With AMSET without the carriers' screening of phonons (r2SCAN's bands fitted to HSE06's, with spin-orbit coupling), we obtain for Sc2In8O11 in I4/m (temperature: 900, bands: hse06, carriers: electrons, doping: 19) a Seebeck coefficient calculated with AMSET at 900 K and an electron concentration of 10¹⁹ cm⁻³ of -270 μV K⁻¹, an n-type PF_max at 900 K calculated with AMSET of 3.2 μW/(cm K²), a peak n-type thermoelectric power factor S²σ at 900 K along the most favorable axis, from AMSET of 4.8 μW/(cm K²), a ratio of the maximum n-type power factor along the best axis to the worst-axis power factor at the same carrier concentration (AMSET, 900 K) of 1.9 and a zT_max (n-type, 900 K, assumed κ_lat) of 0.24.
With AMSET without the carriers' screening of phonons (r2SCAN's bands fitted to HSE06's, with spin-orbit coupling), we obtain for RbRaYWO₆ in F4̄3m (temperature: 900, bands: hse06, carriers: electrons, doping: 19) a Seebeck coefficient calculated with AMSET at 900 K and an electron concentration of 10¹⁹ cm⁻³ of -511 μV K⁻¹, an n-type PF_max at 900 K calculated with AMSET of 9.2 μW/(cm K²), a peak n-type thermoelectric power factor S²σ at 900 K along the most favorable axis, from AMSET of 9.2 μW/(cm K²), a ratio of the maximum n-type power factor along the best axis to the worst-axis power factor at the same carrier concentration (AMSET, 900 K) of 1.0 and a zT_max (n-type, 900 K, assumed κ_lat) of 0.58.